Simulation summary

We ran LC-ωPBE-D3(BJ)/SMD//B3LYP-D4 on the aqueous cleavage of the Si-N bond of Si(NHSiH3)(NH2)2-NHSiH3 (a cluster model of silicon nitride) by H3PO4 (3 further explicit waters, etchant at 1 mol/L, associative path) (remark: this method missed its lab check) and found that its Gibbs free energy of association of the separated reactants into the reactant complex at 25 °C is -12.0 kJ/mol, its free energy of the Si–O bond-forming transition state TS1 relative to the isolated reactants at 25 °C is 5.8 kJ/mol, its Gibbs energy change from the separated reactants to the first intermediate (adduct) at 25 °C is -37.8 kJ/mol, its ΔG‡ of TS2 (2 H transfers) measured from the separated reactants at 25 °C is -16.5 kJ/mol, its Gibbs free energy of the second intermediate (adduct) relative to the separated reactants at 25 °C is -43.4 kJ/mol and its Gibbs energy ΔG of the Si–N bond-breaking transition state TS3 at 25 °C referenced to infinitely separated reactants is -25.7 kJ/mol.
We ran PBE0-D3(BJ)/SMD//B3LYP-D4 on the aqueous cleavage of the Sn-O bond of Sn(OH)3-OSn(OH)3 (a cluster model of SnO2) by NH3 (3 further explicit waters, etchant at 1 mol/L, a path on which the metal first binds the new group) (remark: this method missed its lab check; includes the metal's uptake of water; the metal may hold too few waters; forms with a further bridge, which can be much lower, were left out) and found that its Gibbs free energy of association of the separated reactants into the reactant complex at 25 °C is -81.0 kJ/mol, its free energy of the Sn–N bond-forming transition state TS1 relative to the isolated reactants at 25 °C is -38.0 kJ/mol, its free energy at 25 °C of the intermediate with the bond unbroken and a new non-aqua ligand on the metal centre, relative to the isolated reactants is -106.9 kJ/mol, its G_rel(TS2) at 25 °C (Sn–O bond rupture, isolated reactants = 0) is -54.3 kJ/mol and its free energy of the product complex with respect to the isolated reactants at 25 °C is -62.5 kJ/mol.
When the aqueous cleavage of the B-O bond of B(OH)2-OB(OH)2 (a cluster model of B2O3) by F⁻ (3 further explicit waters, etchant at 1 mol/L, associative path) is calculated with LC-ωPBE-D3(BJ)/SMD//B3LYP-D4 (remark: this method missed its lab check), the Gibbs free energy of association of the separated reactants into the reactant complex at 25 °C is 17.7 kJ/mol, the free energy of the B–F bond-forming transition state TS1 relative to the isolated reactants at 25 °C is 38.2 kJ/mol, the Gibbs free energy of the intermediate (adduct) relative to the separated reactants at 25 °C is 11.2 kJ/mol, the G_rel(TS2) at 25 °C (B–O bond rupture, isolated reactants = 0) is 77.6 kJ/mol and the free energy of the product complex with respect to the isolated reactants at 25 °C is 9.5 kJ/mol.
When the splitting of the silicon model compound Si(OH)3-SiH3 at the Si-Si bond by the HF2⁻ anion in water (1 further explicit water, etchant at 1 mol/L, associative path) is calculated with ωB97M-V/SMD//B3LYP-D4 (remark: this method missed its lab check; with so few waters the separated reactants lie too high, so the etchant seems too reactive), the Gibbs free energy of association of the separated reactants into the reactant complex at 25 °C is 6.8 kJ/mol, the free energy of the Si–F bond-forming transition state TS1 relative to the isolated reactants at 25 °C is 40.9 kJ/mol, the Gibbs free energy of the intermediate (adduct) relative to the separated reactants at 25 °C is 21.4 kJ/mol, the relative Gibbs energy of TS2 at 25 °C (Si-Si bond cleavage and 3 H transfers, separated reactants = 0) is 48.3 kJ/mol and the free energy of the product complex with respect to the isolated reactants at 25 °C is -108.4 kJ/mol.
We ran ωB97M-V/SMD//B3LYP-D4 on NH2O⁻-induced splitting of SiF3-OSi(OH)3 (SiO2 model cluster) at its Si–O bond under aqueous conditions (1 M etchant, 3 more waters treated explicitly, associative channel) (remark: this method missed its lab check) and found that its Gibbs free energy of association of the separated reactants into the reactant complex at 25 °C is -39.7 kJ/mol, its free energy of TS1 (Si–O formation with H transfer) relative to the isolated reactants at 25 °C is -30.0 kJ/mol, its Gibbs energy change from the separated reactants to the first intermediate (adduct) at 25 °C is -84.0 kJ/mol, its Gibbs free energy of the second intermediate (adduct) relative to the separated reactants at 25 °C is -66.8 kJ/mol, its free energy of adduct intermediate IM3 with respect to the isolated reactants at 25 °C is -97.4 kJ/mol and its ΔG(TS4) vs. separated reactants (Si-O breaks, H transfer, 25 °C) is -44.0 kJ/mol.
We ran LC-ωPBE-D3(BJ)/SMD//B3LYP-D4 on Ge–Si hydrolysis (cluster: Ge(SiH3)3-SiH3, model for: SiGe, reagent and solvent: water) (in neat water with 3 additional explicit waters, direct route without adduct formation) (remark: this method missed its lab check) and found that its Gibbs free energy of association of the separated reactants into the reactant complex at 25 °C is 23.9 kJ/mol, its relative free energy of the TS (Ge-O formation, Ge-Si cleavage and H transfer, separated reactants = 0, 25 °C) is 224.2 kJ/mol and its free energy of the product complex with respect to the isolated reactants at 25 °C is 47.9 kJ/mol.
When the reaction in which H2O2 oxidizes the Si–Ge bond of Si(OSiH3)2(GeH3)-GeH3, a molecular model of SiGe underneath its native oxide, in water (3 additional explicit water molecules, 1 M etchant, stepwise oxidation) is calculated with r²SCAN-D4/SMD//B3LYP-D4 (remark: this method missed its lab check), the Gibbs free energy of association of the separated reactants into the reactant complex at 25 °C is 29.2 kJ/mol, the Gibbs free energy of the intermediate (adduct) relative to the separated reactants at 25 °C is 59.6 kJ/mol, the Gibbs energy of the second transition state relative to the separated reactants (Ge-O forms, Si-Ge breaks, O-O breaks and 2 H transfers, 25 °C) is 57.1 kJ/mol and the free energy of the product complex with respect to the isolated reactants at 25 °C is -439.7 kJ/mol.
We ran LC-ωPBE-D3(BJ)/SMD//B3LYP-D4 on Si-N scission by H3PO4 (aqueous, H-rich nitride or polysilazane cluster model SiH3-NHSiH3) (direct mechanism with no adduct intermediate, 3 additional explicit waters, etchant concentration 1 mol/L) (remark: this method missed its lab check) and found that its Gibbs free energy of association of the separated reactants into the reactant complex at 25 °C is 30.2 kJ/mol, its Gibbs free energy of the transition state (Si–O formation, Si–N cleavage) relative to the separated reactants at 25 °C is 53.5 kJ/mol and its free energy of the product complex with respect to the isolated reactants at 25 °C is -28.5 kJ/mol.
We ran LC-ωPBE-D3(BJ)/SMD//B3LYP-D4 on the aqueous cleavage of the Ge-N bond of Ge(OH)3-NHGeH3 (a cluster model of germanium oxynitride) by HF2⁻ (1 M etchant, 3 more waters treated explicitly, associative channel) (remark: this method missed its lab check) and found that its Gibbs free energy of association of the separated reactants into the reactant complex at 25 °C is 17.7 kJ/mol, its free energy of the Ge–F bond-forming transition state TS1 relative to the isolated reactants at 25 °C is 29.2 kJ/mol, its Gibbs energy change from the separated reactants to the first intermediate (adduct) at 25 °C is -16.5 kJ/mol, its G_rel(TS2) at 25 °C (Ge–F bond making, isolated reactants = 0) is 12.3 kJ/mol, its Gibbs free energy of the second intermediate (adduct) relative to the separated reactants at 25 °C is -13.6 kJ/mol and its Gibbs energy ΔG of the Ge–N bond-breaking transition state TS3 at 25 °C referenced to infinitely separated reactants is 23.2 kJ/mol.
When the aqueous cleavage of the Si-N bond of Si(OH)3-NH2 (a cluster model of silicon nitride) by water (helped by NH4⁺) (3 further explicit waters, etchant at 1 mol/L, associative path) is calculated with r²SCAN-D4/SMD//B3LYP-D4 (remark: this method missed its lab check), the Gibbs free energy of association of the separated reactants into the reactant complex at 25 °C is 11.1 kJ/mol, the free energy of TS1 (Si–O formation with H transfer) relative to the isolated reactants at 25 °C is 21.1 kJ/mol, the Gibbs energy change from the separated reactants to the first intermediate (adduct) at 25 °C is 18.4 kJ/mol, the ΔG‡ of TS2 (2 H transfers) measured from the separated reactants at 25 °C is 8.7 kJ/mol, the Gibbs free energy of the second intermediate (adduct) relative to the separated reactants at 25 °C is -12.0 kJ/mol and the Gibbs energy ΔG of the Si–N bond-breaking transition state TS3 at 25 °C referenced to infinitely separated reactants is 2.9 kJ/mol.
When the aqueous oxidation of the Si-Si bond of SiH2(OH)-SiH2BH3⁻ (a cluster model of boron-doped silicon) by HO2⁻ (3 additional explicit water molecules, 1 M etchant, stepwise oxidation) is calculated with LC-ωPBE-D3(BJ)/SMD//B3LYP-D4 (remark: this method missed its lab check; continuum solvation is poor at so high a charge), the Gibbs free energy of association of the separated reactants into the reactant complex at 25 °C is 5.9 kJ/mol, the free energy of the Si–O bond-forming transition state TS1 relative to the isolated reactants at 25 °C is 38.5 kJ/mol, the Gibbs free energy of the intermediate (adduct) relative to the separated reactants at 25 °C is 20.9 kJ/mol, the ΔG(25 °C) for separated reactants → TS2 (Si–Si and O–O cleavage with Si–O formation and H transfer) is 78.3 kJ/mol and the free energy of the product complex with respect to the isolated reactants at 25 °C is -513.4 kJ/mol.
We ran LC-ωPBE-D3(BJ)/SMD//B3LYP-D4 on Si–Cl bond cleavage in SiCl(OH)2-Cl by HF2⁻ in aqueous solution (1 M etchant, 3 more waters treated explicitly, associative channel) (remark: this method missed its lab check) and found that its Gibbs free energy of association of the separated reactants into the reactant complex at 25 °C is 4.6 kJ/mol, its free energy of the Si–F bond-forming transition state TS1 relative to the isolated reactants at 25 °C is 40.0 kJ/mol, its Gibbs free energy of the intermediate (adduct) relative to the separated reactants at 25 °C is -7.4 kJ/mol, its G_rel(TS2) at 25 °C (Si–Cl bond rupture, isolated reactants = 0) is -0.4 kJ/mol and its free energy of the product complex with respect to the isolated reactants at 25 °C is -54.2 kJ/mol.
When the oxidation of the germanium model compound GeH2(GeH3)–GeH3 at its Ge–Ge bond by the HO2⁻ anion in water (oxidation by a one-step mechanism, 1 mol dm⁻³ etchant, 3 explicit water molecules added) is calculated with r²SCAN-D4/SMD//B3LYP-D4 (remark: this method missed its lab check), the Gibbs free energy of association of the separated reactants into the reactant complex at 25 °C is 18.6 kJ/mol, the Gibbs energy of the transition state relative to the separated reactants (2 Ge-O bonds form, Ge-Ge breaks, O-O breaks and H transfer, 25 °C) is 80.2 kJ/mol and the free energy of the product complex with respect to the isolated reactants at 25 °C is -318.4 kJ/mol.
When aqueous W-O scission with Cl⁻ as the etching species (WO2(OH)-OWO2OH cluster for WO3) (3 additional explicit H₂O, etchant at 1 mol L⁻¹, path starting with binding of the new group at the metal center) is calculated with ωB97M-V/SMD//B3LYP-D4 (remark: this method missed its lab check; includes the metal's uptake of water; the metal may hold too few waters; forms with a further bridge, which can be much lower, were left out), the Gibbs free energy of association of the separated reactants into the reactant complex at 25 °C is -11.3 kJ/mol, the free energy of the W–Cl bond-forming transition state TS1 relative to the isolated reactants at 25 °C is 4.0 kJ/mol, the G_rel of the 1st intermediate (intact bond, new metal-bound group other than H2O, T = 25 °C, referenced to separated reactants) is -33.8 kJ/mol, the ΔG(separated reactants → TS2) at 25 °C (H transfer) is 0.2 kJ/mol, the Gibbs free energy of the second intermediate (bond intact, new non-water ligand on the metal) relative to the separated reactants at 25 °C is -2.1 kJ/mol and the Gibbs energy ΔG of the W–O bond-breaking transition state TS3 at 25 °C referenced to infinitely separated reactants is 9.4 kJ/mol.
We ran ωB97M-V/SMD//B3LYP-D4 on the aqueous cleavage of the Si-O bond of SiF3-OSO2OH (a cluster model of SiO2 in sulfuric acid) by OH⁻ (1 M etchant, 3 more waters treated explicitly, associative channel) (remark: this method missed its lab check) and found that its Gibbs free energy of association of the separated reactants into the reactant complex at 25 °C is -138.3 kJ/mol, its Gibbs energy change from the separated reactants to the first intermediate (adduct) at 25 °C is -166.7 kJ/mol, its ΔG(separated reactants → TS2) at 25 °C (H transfer) is -153.1 kJ/mol, its Gibbs free energy of the second intermediate (adduct) relative to the separated reactants at 25 °C is -178.1 kJ/mol, its Gibbs energy ΔG of the Si–O bond-breaking transition state TS3 at 25 °C referenced to infinitely separated reactants is -156.9 kJ/mol and its free energy of the product complex with respect to the isolated reactants at 25 °C is -179.4 kJ/mol.
When HF-mediated Si–N bond breaking with H3O⁺ participation in the Si(NH2)2(OH)-N(SiH3)2 cluster model of SiN_x in aqueous media (associative mechanism, 3 additional explicit waters, preformed etchant complex at 1 mol/L) is calculated with LC-ωPBE-D3(BJ)/SMD//B3LYP-D4 (remark: this method missed its lab check), the Gibbs free energy of association of the separated reactants into the reactant complex at 25 °C is -16.1 kJ/mol, the free energy of TS1 (Si–F formation with H transfer) relative to the isolated reactants at 25 °C is -9.4 kJ/mol, the Gibbs energy change from the separated reactants to the first intermediate (adduct) at 25 °C is -44.6 kJ/mol, the ΔG‡ of TS2 (2 H transfers) measured from the separated reactants at 25 °C is -45.8 kJ/mol, the Gibbs free energy of the second intermediate (adduct) relative to the separated reactants at 25 °C is -96.5 kJ/mol and the ΔG(TS3, Si–O formation) vs. separated reactants at 25 °C is -74.3 kJ/mol.
When the B-O bond-breaking reaction of water with the borosilicate glass model B(OH)F-OSi(OH)3 in aqueous solution (aided by H3PO4) (1 M etchant, 3 more waters treated explicitly, associative channel) is calculated with PBE0-D3(BJ)/SMD//B3LYP-D4 (remark: this method missed its lab check), the Gibbs free energy of association of the separated reactants into the reactant complex at 25 °C is 2.7 kJ/mol, the free energy of the B–O bond-forming transition state TS1 relative to the isolated reactants at 25 °C is 25.8 kJ/mol, the Gibbs energy change from the separated reactants to the first intermediate (adduct) at 25 °C is -6.0 kJ/mol, the Gibbs free energy of the second intermediate (adduct) relative to the separated reactants at 25 °C is 8.2 kJ/mol, the TS3 free energy vs. free reactants (H transfer with B-O bond rupture, 25 °C) is 41.9 kJ/mol and the free energy of the product complex with respect to the isolated reactants at 25 °C is 12.7 kJ/mol.
When the aqueous cleavage of the Si-O bond of Si(OSiH3)2F-OSiH3 (a cluster model of SiO2) by OH⁻ (3 further explicit waters, etchant at 1 mol/L, associative path) is calculated with ωB97M-V/C-PCM//B3LYP-D4 (remark: this method missed its lab check), the Gibbs free energy of association of the separated reactants into the reactant complex at 25 °C is 33.8 kJ/mol, the Gibbs free energy of the intermediate (adduct) relative to the separated reactants at 25 °C is -30.4 kJ/mol, the G_rel(TS2) at 25 °C (Si–O bond rupture, isolated reactants = 0) is 16.3 kJ/mol and the free energy of the product complex with respect to the isolated reactants at 25 °C is -19.9 kJ/mol.
When the splitting of the silicon model compound SiH2(OH)-SiH2OH at the Si-Si bond by the HF2⁻ anion in water (1 M etchant, 3 more waters treated explicitly, associative channel) is calculated with LC-ωPBE-D3(BJ)/SMD//B3LYP-D4 (remark: this method missed its lab check), the Gibbs free energy of association of the separated reactants into the reactant complex at 25 °C is 16.2 kJ/mol, the Gibbs free energy of the first transition state (Si-F bond formation and 2 H transfers) relative to the separated reactants at 25 °C is 49.0 kJ/mol, the Gibbs energy change from the separated reactants to the first intermediate (adduct) at 25 °C is 29.9 kJ/mol, the G_rel of the second TS (Si–Si bond rupture, 25 °C, zero at the isolated reactants) is 88.2 kJ/mol, the ΔG of the second intermediate vs. separated reactants (bond broken, new group bound to the center, 25 °C) is 74.1 kJ/mol and the free energy of the product complex with respect to the isolated reactants at 25 °C is -108.5 kJ/mol.
When the aqueous reaction of HF with Hf(OH)3-NH2 (a model cluster for the oxidised surface of hafnium nitride) that breaks the Hf–N bond (3 additional explicit H₂O, etchant at 1 mol L⁻¹, path starting with binding of the new group at the metal center) is calculated with DLPNO-CCSD(T)/CBS//B3LYP-D4 plus ωB97M-V/SMD solvation (remark: this method missed its lab check; includes the metal's uptake of water; the metal may hold too few waters), the Gibbs free energy of association of the separated reactants into the reactant complex at 25 °C is -113.7 kJ/mol, the free energy of the Hf–F bond-forming transition state TS1 relative to the isolated reactants at 25 °C is -70.8 kJ/mol, the free energy at 25 °C of the intermediate with the bond unbroken and a new non-aqua ligand on the metal centre, relative to the isolated reactants is -157.8 kJ/mol, the G_rel(TS2) at 25 °C (Hf–N bond rupture, isolated reactants = 0) is -98.1 kJ/mol and the free energy of the product complex with respect to the isolated reactants at 25 °C is -146.7 kJ/mol.
We ran ωB97M-V/C-PCM//B3LYP-D4 on the oxidation of SiH3–SnH3 (SiGeSn model cluster) at the Si–Sn bond by CH3COOOH(aq) (oxidation by a one-step mechanism, 1 mol dm⁻³ etchant, 3 explicit water molecules added) (remark: this method missed its lab check) and found that its Gibbs free energy of association of the separated reactants into the reactant complex at 25 °C is 34.5 kJ/mol, its Gibbs energy of the transition state relative to the separated reactants (Si-O forms, Sn-O forms, Si-Sn breaks, O-O breaks and 2 H transfers, 25 °C) is 117.1 kJ/mol and its free energy of the product complex with respect to the isolated reactants at 25 °C is -392.7 kJ/mol.
When the aqueous cleavage of the Si-O bond of Si(OH)3-OCH3 (a cluster model of deposited SiO2) by water (3 further explicit waters, in pure water, associative path) is calculated with PBE0-D3(BJ)/SMD//B3LYP-D4 (remark: this method missed its lab check), the Gibbs free energy of association of the separated reactants into the reactant complex at 25 °C is 3.6 kJ/mol, the free energy of the Si–O bond-forming transition state TS1 relative to the isolated reactants at 25 °C is 59.1 kJ/mol, the Gibbs energy change from the separated reactants to the first intermediate (adduct) at 25 °C is 57.4 kJ/mol, the ΔG‡ of TS2 (3 H transfers) measured from the separated reactants at 25 °C is 84.0 kJ/mol, the Gibbs free energy of the second intermediate (adduct) relative to the separated reactants at 25 °C is 54.8 kJ/mol and the Gibbs energy ΔG of the Si–O bond-breaking transition state TS3 at 25 °C referenced to infinitely separated reactants is 59.2 kJ/mol.
We ran DLPNO-CCSD(T)/CBS//B3LYP-D4 plus ωB97M-V/SMD solvation on HF2⁻-induced splitting of GeH2(OH)-SiH3 (SiGe model cluster) at its Ge–Si bond under aqueous conditions (direct mechanism with no adduct intermediate, 3 additional explicit waters, etchant concentration 1 mol/L) (remark: this method missed its lab check) and found that its Gibbs free energy of association of the separated reactants into the reactant complex at 25 °C is 27.9 kJ/mol, its G_rel of the first TS (Ge-F forming, Ge-Si breaking) at 25 °C, referenced to the free reactants is 160.2 kJ/mol, its Gibbs energy with respect to the infinitely separated reactants of the intermediate with the bond cleaved and a new group attached to the centre at 25 °C is 150.1 kJ/mol, its ΔG‡ of TS2 (2 H transfers) measured from the separated reactants at 25 °C is 160.0 kJ/mol and its free energy of the product complex with respect to the isolated reactants at 25 °C is -2.0 kJ/mol.
We ran ωB97M-V/SMD//B3LYP-D4 on OH⁻-induced splitting of Si(OH)3-GeH3 (SiGe model cluster) at its Si–Ge bond under aqueous conditions (1 M etchant, 3 more waters treated explicitly, associative channel) (remark: this method missed its lab check) and found that its Gibbs free energy of association of the separated reactants into the reactant complex at 25 °C is -15.6 kJ/mol, its free energy of TS1 (Si–O formation with H transfer) relative to the isolated reactants at 25 °C is 35.8 kJ/mol, its Gibbs energy change from the separated reactants to the first intermediate (adduct) at 25 °C is 1.8 kJ/mol, its G_rel(TS2) at 25 °C (Si–Ge bond rupture, isolated reactants = 0) is 1.9 kJ/mol, its ΔG of the second intermediate vs. separated reactants (bond broken, new group bound to the center, 25 °C) is -46.3 kJ/mol and its ΔG‡ for H transfer via TS3 measured from the separated reactants at 25 °C is -26.5 kJ/mol.
When HF2⁻-induced splitting of Hf(OH)3-OHf(OH)3 (HfO2 model cluster) at its Hf–O bond under aqueous conditions (no further explicit waters, etchant at 1 mol/L, a path on which the metal first binds the new group) is calculated with LC-ωPBE-D3(BJ)/SMD//B3LYP-D4 (remark: this method missed its lab check; includes the metal's uptake of water; the metal may hold too few waters; with so few waters the separated reactants lie too high, so the etchant seems too reactive; forms with a further bridge, which can be much lower, were left out), the Gibbs free energy of association of the separated reactants into the reactant complex at 25 °C is 11.6 kJ/mol, the G_rel of the 1st intermediate (intact bond, new metal-bound group other than H2O, T = 25 °C, referenced to separated reactants) is -49.8 kJ/mol, the G_rel(TS2) at 25 °C (Hf–F bond making, isolated reactants = 0) is -25.2 kJ/mol, the Gibbs free energy of the second intermediate (bond intact, new non-water ligand on the metal) relative to the separated reactants at 25 °C is -100.0 kJ/mol, the ΔG‡ for H transfer via TS3 measured from the separated reactants at 25 °C is -38.6 kJ/mol and the Gibbs free energy of the fourth transition state (Hf-O bond cleavage) relative to the separated reactants at 25 °C is -53.2 kJ/mol.
We ran ωB97M-V/SMD//B3LYP-D4 on the aqueous oxidation of the Ge-Ge bond of GeH(SiH3)2-GeH3 (a cluster model of SiGe) by HO2⁻ (3 additional explicit water molecules, 1 M etchant, stepwise oxidation) (remark: this method missed its lab check) and found that its Gibbs free energy of association of the separated reactants into the reactant complex at 25 °C is 20.9 kJ/mol, its G_rel of the first TS (Ge-O forming, Ge-Ge breaking) at 25 °C, referenced to the free reactants is 81.3 kJ/mol, its ΔG of INT relative to isolated reactants at 25 °C (bond broken, vacated site empty) is 67.4 kJ/mol, its Gibbs energy of the second transition state relative to the separated reactants (Ge-O forms and O-O breaks, 25 °C) is 115.7 kJ/mol and its free energy of the product complex with respect to the isolated reactants at 25 °C is -308.2 kJ/mol.
When Si-Si scission by H3PO4(aq) (Si model cluster: SiH(SiH3)(OH)-SiH3) (direct mechanism with no adduct intermediate, 3 additional explicit waters, etchant concentration 1 mol/L) is calculated with ωB97M-V/SMD//B3LYP-D4 (remark: this method missed its lab check), the Gibbs free energy of association of the separated reactants into the reactant complex at 25 °C is 26.8 kJ/mol, the Gibbs free energy of the transition state (Si–O formation, Si–Si cleavage and 2 H transfers) relative to the separated reactants at 25 °C is 107.6 kJ/mol and the free energy of the product complex with respect to the isolated reactants at 25 °C is -74.2 kJ/mol.
When OH⁻-induced splitting of Ge(SiH3)F2-SiH3 (SiGe model cluster) at its Ge–Si bond under aqueous conditions (1 M etchant, 3 more waters treated explicitly, associative channel) is calculated with r²SCAN-D4/SMD//B3LYP-D4 (remark: this method missed its lab check), the Gibbs free energy of association of the separated reactants into the reactant complex at 25 °C is 19.3 kJ/mol, the Gibbs free energy of the intermediate (adduct) relative to the separated reactants at 25 °C is -44.4 kJ/mol, the relative Gibbs energy of TS2 (Ge-Si cleavage and H transfer, 25 °C, separated reactants = 0) is 65.1 kJ/mol and the free energy of the product complex with respect to the isolated reactants at 25 °C is -74.8 kJ/mol.
We ran DLPNO-CCSD(T)/CBS//B3LYP-D4 plus ωB97M-V/SMD solvation on the aqueous cleavage of the Si-F bond of Si(OSiH3)(OH)2-F (a cluster model of fluorinated SiO2) by water (3 further explicit waters, in pure water, associative path) (remark: this method missed its lab check) and found that its Gibbs free energy of association of the separated reactants into the reactant complex at 25 °C is 13.2 kJ/mol, its free energy of the Si–O bond-forming transition state TS1 relative to the isolated reactants at 25 °C is 42.5 kJ/mol, its Gibbs energy change from the separated reactants to the first intermediate (adduct) at 25 °C is 35.8 kJ/mol, its ΔG(separated reactants → TS2) at 25 °C (H transfer) is 59.5 kJ/mol, its Gibbs free energy of the second intermediate (adduct) relative to the separated reactants at 25 °C is 58.6 kJ/mol and its Gibbs energy ΔG of the Si–F bond-breaking transition state TS3 at 25 °C referenced to infinitely separated reactants is 84.4 kJ/mol.
We ran PBE0-D3(BJ)/SMD//B3LYP-D4 on the aqueous reaction of HF with Ti(OH)3-NH2 (a model cluster for the oxidised surface of titanium nitride) that breaks the Ti–N bond (3 additional explicit H₂O, etchant at 1 mol L⁻¹, path starting with binding of the new group at the metal center) (remark: this method missed its lab check; includes the metal's uptake of water; the metal may hold too few waters) and found that its Gibbs free energy of association of the separated reactants into the reactant complex at 25 °C is -13.8 kJ/mol, its free energy of the Ti–F bond-forming transition state TS1 relative to the isolated reactants at 25 °C is 13.8 kJ/mol, its free energy at 25 °C of the intermediate with the bond unbroken and a new non-aqua ligand on the metal centre, relative to the isolated reactants is -41.7 kJ/mol, its G_rel(TS2) at 25 °C (Ti–N bond rupture, isolated reactants = 0) is -13.3 kJ/mol and its free energy of the product complex with respect to the isolated reactants at 25 °C is -48.7 kJ/mol.
When the reaction of H3O⁺(aq) with the HfO2 model cluster Hf(OH)3-OHf(OH)3 that hydrolyzes the Hf–O bond (1 further explicit water, etchant at 1 mol/L, hydrolysis) is calculated with r²SCAN-D4/SMD//B3LYP-D4 (remark: this method missed its lab check; includes the metal's uptake of water; the metal may hold too few waters; with so few waters the separated reactants lie too high, so the etchant seems too reactive; forms with a further bridge, which can be much lower, were left out), the Gibbs free energy of association of the separated reactants into the reactant complex at 25 °C is -77.6 kJ/mol, the transition-state Gibbs energy with respect to the separated reactants (Hf–O scission, 25 °C) is -21.7 kJ/mol and the free energy of the product complex with respect to the isolated reactants at 25 °C is -25.7 kJ/mol.
When Ge-H oxidation of GeH(GeH3)2-H (Ge cluster model) by CH3COOOH(aq) (oxidation by a one-step mechanism, 1 mol dm⁻³ etchant, 3 explicit water molecules added) is calculated with LC-ωPBE-D3(BJ)/SMD//B3LYP-D4 (remark: this method missed its lab check), the Gibbs free energy of association of the separated reactants into the reactant complex at 25 °C is 17.4 kJ/mol, the transition-state free energy at 25 °C referenced to infinitely separated reactants (Ge–O and H–O bonds formed, Ge–H and O–O bonds broken, 2 H transferred) is 143.0 kJ/mol and the free energy of the product complex with respect to the isolated reactants at 25 °C is -342.2 kJ/mol.